crystal	case	method	remark	result
Si	N_Si–Au_Si center, charge +1, Cs symmetry, local vibrational mode: the 2nd highest of 2	DFT-r2SCAN	-	harmonic wavenumber 638 cm-1; harmonic wavenumber (64-site cell, one k-point) 640 cm-1; harmonic wavenumber (¹⁵N in place of ¹⁴N at the defect's N) 622 cm-1; harmonic wavenumber (³⁰Si in place of ²⁸Si at a Si 1.86 Å from the defect's N) 636 cm-1
amorphous SiO2 slab bearing 4.1 OH per square nanometer of surface	band of the Si-O stretch of OH bonded to Si (mixed with the motion of the slab's own bonds; the lower in wavenumber of 2 such; one mode per cell) at the reacting site after the step O-H* + SiMe3(NMe2) → O-SiMe2(NMe2)* + CH4, 1.5 nm² supercell	rev-vdW-DF2	such values missed their lab check in r2SCAN+rVV10; one small patch, and a learned potential made the glass; the product may have lower forms	harmonic wavenumber 904 cm-1